DFT results

1. Cs2RhClBr5 [I4mm]: HSE12s net magnetic moment μ 0.1 μB per atom
2. AgTe2S [Cm]: HSE06 mean atomic volume 27 Å³/atom
3. In4N3Sb [Pm]: PET-OMat-S (machine-learned potential) mean atomic volume 20 Å³/atom
4. W2GeP [P4mm]: HSEsol c13 153.4 GPa, c33 440.3 GPa, c44 187.1 GPa, Voigt-Reuss-Hill Poisson ratio ν_VRH 0.213, aggregate compressional wave velocity VP 6.010 km s⁻¹, S-wave velocity of the polycrystalline material 3.628 km s⁻¹
5. CsInW2O8 [P-3m1], -3% biaxial strain in the (10-10) plane: GAM calculated bandgap energy 4.6 eV
6. moganite (silica) [C2/c], +3% biaxial strain in the (100) plane: r2SCAN unit cell dimension a 13.91 Å, lattice parameter b 5.013 Å, c lattice constant 8.975 Å, density ρ 2.482 g/cm3, average distance from each atom to its closest neighbor 1.613 Å, smallest first-neighbour distance of oxygen 1.612 Å; vs measured: unstrained SiO2 (phase not stated): density = 2.65 g/cm³ (crystalline)
7. Ta3AgAu [I4mm]: optB88-vdW calculated bandgap energy 0.0 eV
8. LaRhPt [Imma]: MACE-MPA-0 (machine-learned potential) bulk elastic modulus 137 GPa